Simulation summary

We ran scalar-relativistic Hartree-Fock on an isolated system of one neutral hydrogen atom and one neutral antimony atom (lowest-lying state found, central collision (b = 0), energy in the centre-of-mass frame) (remark: not checked against measurements) and found that its minimum approach distance at an energy of 1000 eV is 0.2042 Å and its minimum approach distance at an energy of 3000 eV is 0.1091 Å. When gaseous CH2OH (name: hydroxymethyl radical) is calculated with ωB97M-V//ωB97X-D3(BJ), the energy change of the cation on relaxation from the neutral geometry is -0.63 eV.